Computed values

Formula, System, Functional, Remark, log10(R_W(110)/R_SiO2) for uptake at 250 °C, log10(R_W(110)/R_SiO2) for uptake at 400 °C, log10(R_W(110)/R_SiO2) for uptake at 550 °C
"pair of bare W(110) and, as its reference, amorphous SiO2 with 4.1 OH/nm²", "initial uptake of WCl5 with no inhibitor, P_prec = 10 Pa", transition-state theory on optB88-vdW//r2SCAN+rVV10 (no better than guessing on published processes), "r2SCAN+rVV10 missed its lab check on sticking probabilities; first steps on ideal surfaces, not a film's selectivity; one patch of a glass that a learned potential made; the slab has a lower form; this approach missed its lab check on selectivity; uptake on W(110) may be too high", 0.1, 0.7, 1.2